Computed values

When an N atom (bonded to 2 C and Si) of intact adsorbed SiH2(NEt2)2 on clean NiSi(010) surface (indexed in Pnma with b as the shortest axis) (coverage 0.44 per nm²) is calculated with PBEsol ΔSCF on r2SCAN+rVV10 geometries (remark: its lab check passed, but had no case like this; the thin slab distorts; the surface is metastable, as it has a lower form), the N 1s binding energy (referenced to the Fermi level, calibrated to one measured line) is 398.82 eV.